1. Nb2VS6 (space group Cm): PBEsol+DMFT largest paramagnetic-state d-shell local moment at long times 0.923 μB, maximum equal-time d-shell moment 1.951 μB, mass enhancement factor 1.569
2. cubic Cu6NbO8 (space group Fm-3m): PBEsol+DMFT largest paramagnetic-state d-shell local moment at long times 0.844 μB, maximum equal-time d-shell moment 0.945 μB